Calculated properties

Hg3ZrSe2Br6 (space group #14) by HSE06, with r²SCAN's spin-orbit correction → computed photodiode E_g 3.00 eV
β-hafnium oxyphosphate, wavelength: 248, thickness: 2000, diameter: 80, bias: 5, gap: HSE06, bands: semilocal by HSE06, with r²SCAN's spin-orbit correction → computed photodiode E_g 6.70 eV
MgSb2Te4 (space group #166) by HSE06, with r²SCAN's spin-orbit correction → computed photodiode E_g 0.49 eV
Ag2InGaO4 (space group P-3m1), wavelength: 355, thickness: 2000, diameter: 80, bias: 5, gap: HSE06, bands: semilocal, hole mobility: 23 by HSE06, with r²SCAN's spin-orbit correction (remark: with an input set by hand) → computed photodiode E_g 1.74 eV
HfGe2O6 (space group #15) by HSE06, with r²SCAN's spin-orbit correction → computed photodiode E_g 5.97 eV
Ba5NbN5 (space group #57) by HSE06, with r²SCAN's spin-orbit correction → computed photodiode E_g 1.91 eV
zinc blende cadmium(II) sulfide (space group #216) by HSE06, with r²SCAN's spin-orbit correction → computed photodiode E_g 2.13 eV
LaGaSe2 (space group Pm) by HSE06, with r²SCAN's spin-orbit correction → computed photodiode E_g 0.94 eV
Ba3Sc2O5Br2 (space group #139) by HSE06, with r²SCAN's spin-orbit correction → computed photodiode E_g 5.24 eV
BaAg4Te3 (space group #123) by HSE06, with r²SCAN's spin-orbit correction → computed photodiode E_g 0.66 eV
MgCdGe2P4 (space group #82) by HSE06, with r²SCAN's spin-orbit correction → computed photodiode E_g 2.18 eV
Hg3CrO6 (space group P-1) by HSE06, with r²SCAN's spin-orbit correction → computed photodiode E_g 2.43 eV
barium metasilicate (BaSiO3) (space group #15) by HSE06, with r²SCAN's spin-orbit correction → computed photodiode E_g 6.28 eV
Na2HgSnSe4 (space group #82) by HSE06, with r²SCAN's spin-orbit correction → computed photodiode E_g 1.88 eV
ZnAlON (space group #26) by HSE06, without spin-orbit coupling → computed photodiode E_g 3.44 eV
HgCd2Te2Se (space group #119), wavelength: 850, thickness: 600, diameter: 5, bias: 1.2, gap: HSE06, bands: hse06, hole mobility: 27 by HSE06, with r²SCAN's spin-orbit correction (remark: with an input set by hand) → computed photodiode E_g 0.57 eV
Tl2CeAg2S4 (space group #12) by HSE06, with r²SCAN's spin-orbit correction → computed photodiode E_g 1.49 eV
potassium metaplumbate (K2PbO3) (space group #36) by HSE06, with r²SCAN's spin-orbit correction → computed photodiode E_g 2.75 eV
Sr2YAg5S6 (space group #12) by HSE06, with r²SCAN's spin-orbit correction → computed photodiode E_g 2.28 eV
Na3LiTh2S6 (space group C2/m) by HSE06, with r²SCAN's spin-orbit correction → computed photodiode E_g 3.74 eV
AsPO5 (space group #19) by HSE06, with r²SCAN's spin-orbit correction → computed photodiode E_g 4.50 eV
defect chalcopyrite cadmium aluminum sulfide (space group #82) by HSE06, with r²SCAN's spin-orbit correction → computed photodiode E_g 4.02 eV
magnesium pyrovanadate (Mg2V2O7) (space group #2) by HSE06, without spin-orbit coupling → computed photodiode E_g 4.32 eV
Li4Bi2O5 (space group #2) by HSE06, with r²SCAN's spin-orbit correction → computed photodiode E_g 3.44 eV